{"compound": "a Si dangling bond (backed by two C and one N) near the interface of nitrided SiO2 on 4H-SiC(11-20)", "system": "0.6 Å into the 4H-SiC from interface 1, total charge 0, reaction: Si-H + HF → Si-F + H2", "method": "r2SCAN + harmonic transition-state theory", "remark": "one path at one site in one model; only H's modes are counted; no tunnelling; not checked against measurements", "kH/kD for the forward reaction at 125 °C": 3.5, "kH/kD for the forward reaction at 400 °C": 2.3}
{"compound": "lanthanum-doped wurtzite AlN (33.3% of cation sites)", "system": "no applied stress, one SQS realization with cell contents Al32La16N48", "method": "r2SCAN+rVV10", "effective coordination number of aluminum": 3.9, "d_mean(Al), bond length [Å]": 1.930, "effective coordination number of lanthanum": 4.0, "d_mean(La), bond length [Å]": 2.372, "effective coordination number of nitrogen": 3.0, "d_mean(N), bond length [Å]": 1.955}